Task: estimate the HSE06+SOC result for Ag₂AuAsS₄ in I-4, no. 82.
Answer: undoped Seebeck coefficient α at 600 K (scattering rate ∝ DOS) -691 μV/K and undoped Seebeck coefficient α at 900 K (scattering rate ∝ DOS) -441 μV/K

Task: estimate the r2SCAN+SOC result for SrMg₂Sb₂ in P-3m1, no. 164 (remark: The undoped crystal's own electrons and holes change the coefficient by 10 μV/K or more up to 10¹⁸ per cm³ at 900 K, and the second set's often at heavier doping and lower temperature too. Those values hang on the gap, and on giving electrons and holes the same relaxation time. r2SCAN usually makes a gap too narrow. HSE06 gives these bands a gap of 1.27 eV).
Answer: undoped Seebeck coefficient α at 600 K (scattering rate ∝ DOS) 226 μV/K and undoped Seebeck coefficient α at 900 K (scattering rate ∝ DOS) 111 μV/K

Q: What does HSE06+SOC give for CdIn₄P₄S in R3m, no. 160?
A: The undoped Seebeck coefficient α at 900 K (scattering rate ∝ DOS) is -715 μV/K.

Task: estimate the r2SCAN+SOC result for α-SnS in Pnma (remark: The undoped crystal's own electrons and holes change the coefficient by 10 μV/K or more up to 10¹⁸ per cm³ at 600 K and up to 10¹⁹ at 900 K, and the second set's often at heavier doping and lower temperature too. Those values hang on the gap, and on giving electrons and holes the same relaxation time. r2SCAN usually makes a gap too narrow. HSE06 gives these bands a gap of 0.66 eV).
Answer: undoped Seebeck coefficient α at 300 K (scattering rate ∝ DOS) -359 μV/K, undoped Seebeck coefficient α at 600 K (scattering rate ∝ DOS) -219 μV/K and undoped Seebeck coefficient α at 900 K (scattering rate ∝ DOS) -173 μV/K

Q: What does r2SCAN+SOC give for ZrSnTe in P4/nmm (remark: The undoped crystal's own electrons and holes change the coefficient by 10 μV/K or more up to 10²⁰ per cm³ at 300 K, up to 10²¹ at 600 K and up to 10²¹ at 900 K, and the second set's often at heavier doping and lower temperature too. Those values hang on the overlap, and on giving electrons and holes the same relaxation time. r2SCAN can close a real gap. HSE06 gives these bands no gap)?
A: The undoped Seebeck coefficient α at 300 K (scattering rate ∝ DOS) is 19 μV/K, the undoped Seebeck coefficient α at 600 K (scattering rate ∝ DOS) is 38 μV/K and the undoped Seebeck coefficient α at 900 K (scattering rate ∝ DOS) is 50 μV/K.

Task: estimate the HSE06+SOC result for IrSbS₄ in C2/m, no. 12.
Answer: undoped Seebeck coefficient α at 900 K (scattering rate ∝ DOS) -507 μV/K

Task: estimate the HSE06+SOC result for Ru₂HfSi in Fm-3m, no. 225.
Answer: undoped Seebeck coefficient α at 600 K (scattering rate ∝ DOS) 636 μV/K and undoped Seebeck coefficient α at 900 K (scattering rate ∝ DOS) 423 μV/K

Task: estimate the r2SCAN+SOC result for SrIrP in P213 (remark: The undoped crystal's own electrons and holes change the coefficient by 10 μV/K or more up to 10²¹ per cm³ at 300 K, up to 10²¹ at 600 K and up to 10²¹ at 900 K, and the second set's often at heavier doping and lower temperature too. Those values hang on the overlap, and on giving electrons and holes the same relaxation time. r2SCAN can close a real gap. HSE06 gives these bands no gap).
Answer: undoped Seebeck coefficient α at 300 K (scattering rate ∝ DOS) -9 μV/K, undoped Seebeck coefficient α at 600 K (scattering rate ∝ DOS) -17 μV/K and undoped Seebeck coefficient α at 900 K (scattering rate ∝ DOS) -21 μV/K

Q: What does r2SCAN+SOC give for CuAu-ordered CuAlSe2 in P-4m2?
A: The undoped Seebeck coefficient α at 900 K (scattering rate ∝ DOS) is -841 μV/K.

Q: What does r2SCAN+SOC give for tungstenite (tungsten disulfide) in P6₃/mmc, no. 194 (remark: The undoped crystal's own electrons and holes change the coefficient by 10 μV/K or more up to 10¹⁸ per cm³ at 900 K, and the second set's often at heavier doping and lower temperature too. Those values hang on the gap, and on giving electrons and holes the same relaxation time. r2SCAN usually makes a gap too narrow. HSE06 gives these bands a gap of 1.51 eV)?
A: The undoped Seebeck coefficient α at 600 K (scattering rate ∝ DOS) is 668 μV/K and the undoped Seebeck coefficient α at 900 K (scattering rate ∝ DOS) is 486 μV/K.

Q: What does r2SCAN+SOC give for MgCdZn₂O₄ in I-42m, no. 121?
A: The undoped Seebeck coefficient α at 900 K (scattering rate ∝ DOS) is -720 μV/K.

Q: What does HSE06+SOC give for rock-salt lead telluride?
A: The undoped Seebeck coefficient α at 300 K (scattering rate ∝ DOS) is -132 μV/K, the undoped Seebeck coefficient α at 600 K (scattering rate ∝ DOS) is -134 μV/K and the undoped Seebeck coefficient α at 900 K (scattering rate ∝ DOS) is -114 μV/K.

Q: What does HSE06+SOC give for NbPtGa in F-43m?
A: The undoped Seebeck coefficient α at 600 K (scattering rate ∝ DOS) is -279 μV/K and the undoped Seebeck coefficient α at 900 K (scattering rate ∝ DOS) is -257 μV/K.

Task: estimate the HSE06+SOC result for BaZnAsF in P4/nmm.
Answer: undoped Seebeck coefficient α at 600 K (scattering rate ∝ DOS) -709 μV/K and undoped Seebeck coefficient α at 900 K (scattering rate ∝ DOS) -505 μV/K

Task: estimate the HSE06+SOC result for BaAsF in Cmcm.
Answer: undoped Seebeck coefficient α at 300 K (scattering rate ∝ DOS) -8 μV/K, undoped Seebeck coefficient α at 600 K (scattering rate ∝ DOS) -15 μV/K and undoped Seebeck coefficient α at 900 K (scattering rate ∝ DOS) -20 μV/K

Task: estimate the HSE06+SOC result for Cu2SiSe3 in Cmc21.
Answer: undoped Seebeck coefficient α at 900 K (scattering rate ∝ DOS) -790 μV/K